[DFT (r2SCAN)] KGaGeO4 in I-4, -3% strain along [110], no Poisson relaxation: theoretical E_g (direct) = 2.723 eV
[rVV10] Bi2SbGaS6 in R3m, at a pressure of 3 GPa (remark: doubtful: the gap is so narrow that the bands may be inverted): effective mass of electrons = 0.22 mₑ
[DFT (r2SCAN)] Ni9ZnSn2 in P4/mmm, fixed Ni9ZnGa2 cell: theoretical band gap = 0.00 eV
[r2SCAN+D4] RbMg4Sb3 in P4/mmm, +1% strain along [001], no Poisson relaxation: hole conductivity effective mass (directional harmonic mean) = 0.562 mₑ, E_strain = 0.345 meV per atom, σ (uniaxial, tension positive) = 0.354 GPa